Computed values

Calculations on the band of the Si-H stretch of SiH bonded to three Si (2 modes per cell) at the reacting site after the step Si2H6(g) → SiH3* + SiH3* (at two bonded surface atoms (bare Ge and bare Ge)) on otherwise H-terminated Si(110) (1.3 nm² surface cell) with rev-vdW-DF2 (remark: the product may have lower forms) yield an average length of the bonds undergoing the stretching vibration of 1.505 Å.